tetragonal InZn₃Ag₄Sr₂ [P4̄m2] | r²SCAN | formation energy per atom -0.2 eV atom⁻¹
hexagonal Fe₃Mn₃MgP₄ [P6̄m2] | r²SCAN | formation energy per atom -0.5 eV atom⁻¹
orthorhombic RuPuCsO₆ [Imma] | r2SCAN+U | formation energy per atom -2.0 eV atom⁻¹
monoclinic Zn₅Rh₄Mn [C2/m] | r²SCAN | formation energy per atom -0.4 eV atom⁻¹